orthorhombic NiLaB3O7 [Cmme, #67]
functional: r²SCAN+U
mean Bader charge (La): 2.27 e
mean Bader charge (Ni): 1.33 e
mean Bader charge (B): 2.43 e
mean Bader charge (O): -1.55 e

Sr3Zr2Nb2O12 [R-3m]
functional: r2SCAN
mean Bader charge (Sr): 1.65 e
mean Bader charge (Zr): 2.66 e
mean Bader charge (Nb): 2.91 e
mean Bader charge (O): -1.34 e

tetragonal Zn5Cu4Ir [P4/mmm, #123]
functional: r2SCAN
mean Bader charge (Ir): -0.78 e
mean Bader charge (Cu): -0.14 e
mean Bader charge (Zn): 0.27 e

monoclinic Ag2KBr4 [C2/c, #15]
functional: r²SCAN+rVV10
mean Bader charge (K): 0.84 e
mean Bader charge (Ag): 0.59 e
mean Bader charge (Br): -0.51 e

hexagonal Ga2CaBaSi2 [P6_3/mmc, #194]
functional: r2SCAN
mean Bader charge (Ba): 1.16 e
mean Bader charge (Ca): 1.37 e
mean Bader charge (Ga): -0.43 e
mean Bader charge (Si): -0.84 e

hexagonal GaInHf4P2 [P-6m2, #187]
functional: r2SCAN
mean Bader charge (Hf): 1.49 e
mean Bader charge (In): -0.94 e
mean Bader charge (Ga): -1.14 e
mean Bader charge (P): -1.94 e

triclinic Nd7O17Se4Cl3 [P-1, #2]
functional: r2SCAN
mean Bader charge (Nd): 2.25 e
mean Bader charge (Se): 2.09 e
mean Bader charge (Cl): -0.78 e
mean Bader charge (O): -1.28 e

triclinic C7H17EuO11 [P-1, #2]
functional: r²SCAN+rVV10
mean Bader charge (Eu): 2.25 e
mean Bader charge (H): 0.39 e
mean Bader charge (C): 0.74 e
mean Bader charge (O): -1.27 e

tetragonal Zn4IrHf5 [P4/mmm, #123]
functional: r2SCAN
mean Bader charge (Hf): 1.24 e
mean Bader charge (Ir): -2.02 e
mean Bader charge (Zn): -1.04 e

cubic ZnSi23 [Pm-3n, #223]
functional: r2SCAN
mean Bader charge (Zn): 0.21 e
mean Bader charge (Si): -0.01 e

rhombohedral Fe11CrSi4 [R-3m, #166]
functional: r2SCAN
mean Bader charge (Cr): 0.60 e
mean Bader charge (Fe): 0.01 e
mean Bader charge (Si): -0.17 e

cubic Rh2PtS4 [Fd-3m, #227]
functional: r2SCAN
mean Bader charge (Pt): 0.22 e
mean Bader charge (Rh): 0.58 e
mean Bader charge (S): -0.34 e

CaMnTeO6 [P312]
functional: r²SCAN+U
mean Bader charge (Ca): 1.69 e
mean Bader charge (Mn): 2.02 e
mean Bader charge (Te): 3.43 e
mean Bader charge (O): -1.19 e

orthorhombic Pd3AgO6 [Cmmm, #65]
functional: r2SCAN
mean Bader charge (Ag): 1.02 e
mean Bader charge (Pd): 1.34 e
mean Bader charge (O): -0.84 e

orthorhombic Y5AsSe4 [Immm, #71]
functional: r2SCAN
mean Bader charge (Y): 1.72 e
mean Bader charge (As): -2.01 e
mean Bader charge (Se): -1.64 e

rhombohedral Al9Zn3S16 [R3m, #160]
functional: r2SCAN
mean Bader charge (Zn): 0.98 e
mean Bader charge (Al): 2.34 e
mean Bader charge (S): -1.50 e

tetragonal SnIr4La2Ge3 [P-4m2, #115]
functional: r2SCAN
mean Bader charge (La): 1.64 e
mean Bader charge (Ir): -1.14 e
mean Bader charge (Sn): 0.60 e
mean Bader charge (Ge): 0.23 e

tetragonal InPTe4 [P-42c, #112]
functional: r²SCAN+rVV10
mean Bader charge (In): 0.85 e
mean Bader charge (P): -0.26 e
mean Bader charge (Te): -0.15 e

C7H9N2NaO6 [P-1]
functional: r²SCAN+rVV10
mean Bader charge (Na): 0.90 e
mean Bader charge (C): 0.34 e
mean Bader charge (O): -1.02 e
mean Bader charge (N): -0.46 e
mean Bader charge (H): 0.42 e

monoclinic Bi2Pd2ScY [Pm, #6]
functional: r2SCAN
mean Bader charge (Y): 1.71 e
mean Bader charge (Sc): 1.61 e
mean Bader charge (Pd): -1.13 e
mean Bader charge (Bi): -0.53 e

trigonal ZrH2P2O6 [P-3m1, #164]
functional: r²SCAN+rVV10
mean Bader charge (Zr): 2.84 e
mean Bader charge (H): -0.57 e
mean Bader charge (P): 3.70 e
mean Bader charge (O): -1.52 e

orthorhombic V2TlS4 [Imm2, #44]
functional: r2SCAN
mean Bader charge (Tl): 0.64 e
mean Bader charge (V): 1.49 e
mean Bader charge (S): -0.90 e

CaZnIrO5 [C2/c]
functional: r2SCAN
mean Bader charge (Ca): 1.65 e
mean Bader charge (Zn): 1.36 e
mean Bader charge (Ir): 2.31 e
mean Bader charge (O): -1.06 e

tetragonal GaCo4Sc2Ge3 [P-4m2, #115]
functional: r2SCAN
mean Bader charge (Sc): 1.64 e
mean Bader charge (Co): -0.52 e
mean Bader charge (Ga): 0.06 e
mean Bader charge (Ge): -0.42 e

monoclinic Zn2SeO7Te [P2_1, #4]
functional: r2SCAN
mean Bader charge (Zn): 1.42 e
mean Bader charge (Te): 2.40 e
mean Bader charge (Se): 2.97 e
mean Bader charge (O): -1.17 e

orthorhombic AgYCaS3 [Cmcm, #63]
functional: r2SCAN
mean Bader charge (Ag): 0.18 e
mean Bader charge (Ca): 1.57 e
mean Bader charge (Y): 2.01 e
mean Bader charge (S): -1.25 e

rhombohedral NbFr3TeS3 [R3m, #160]
functional: r²SCAN+rVV10
mean Bader charge (Fr): 0.80 e
mean Bader charge (Nb): 1.83 e
mean Bader charge (Te): -1.05 e
mean Bader charge (S): -1.06 e

orthorhombic Cu2IrY6 [Immm, #71]
functional: r2SCAN
mean Bader charge (Y): 1.17 e
mean Bader charge (Ir): -3.26 e
mean Bader charge (Cu): -1.71 e

tetragonal Zn2AgNb [P4/mmm, #123]
functional: r2SCAN
mean Bader charge (Nb): 0.57 e
mean Bader charge (Ag): -0.26 e
mean Bader charge (Zn): -0.15 e

monoclinic Sn2Cs2Se5 [C2/c, #15]
functional: r²SCAN+rVV10
mean Bader charge (Cs): 0.79 e
mean Bader charge (Sn): 1.28 e
mean Bader charge (Se): -0.83 e

Na2MnZr2S6 [C2/m]
functional: r2SCAN
mean Bader charge (Na): 0.87 e
mean Bader charge (Mn): 1.29 e
mean Bader charge (Zr): 2.22 e
mean Bader charge (S): -1.25 e

BaCuFeCmO5 [P4mm]
functional: r²SCAN+U
mean Bader charge (Ba): 1.58 e
mean Bader charge (Cu): 1.10 e
mean Bader charge (Fe): 1.78 e
mean Bader charge (Cm): 2.11 e
mean Bader charge (O): -1.31 e